According to r2SCAN+rVV10, a free-standing HfO₂ slab (parent phase: polar orthorhombic Pca21, orientation: (001), cation layers: 6) (polar axis c, 1×2 cell, with 2 × (OH⁻ added on the positive face and H⁺ added on the negative face), doped with 1 N for O and 1 F for O per 52 Å² cell, dopants in the middle layers) (remark: not checked against measurements; sensitive to the arrangement of H; the k-mesh can miss a band edge) has an ionization potential (IP) on the positive-polarization side of 6.15 eV, an IE of the P⁻ face of 5.35 eV, an Eea (positively polarised face) of 2.46 eV, an electron affinity of the negative polar surface of 1.65 eV and a calculated band gap (counting any surface states) of 3.70 eV.
At the r2SCAN+rVV10 level, a slab model of the monoclinic ZrO₂ (1̄01) surface (P21/c, free-standing, 8 cation layers) (3 H₂O adsorbed on each surface per 35 Å² cell) (remark: not checked against measurements; sensitive to the arrangement of H; the k-mesh can miss a band edge) shows an ionization energy averaged over both surfaces of 6.46 eV, an electron affinity χ (two-surface average) of 2.13 eV and a calculated band gap (counting any surface states) of 4.33 eV.
According to one-shot HSE06 on r2SCAN+rVV10 orbitals and geometries, a free-standing Hf₀.₅Zr₀.₅O₂ slab (parent phase: polar orthorhombic Pca21, orientation: (001), cation layers: 6) (polar c axis, alternating Hf and Zr planes, 1 H₂O adsorbed on each surface per 26 Å² cell, surfaces labeled by the as-cut polarization) (remark: not checked against measurements; the film left that phase as it relaxed, and what it became depends on the search; sensitive to the arrangement of H; the k-mesh can miss a band edge) has an ionization potential (IP) on the positive-polarization side of 7.77 eV, an IE of the P⁻ face of 7.23 eV, an Eea (positively polarised face) of 1.98 eV, an electron affinity of the negative polar surface of 1.44 eV and a calculated band gap (counting any surface states) of 5.79 eV.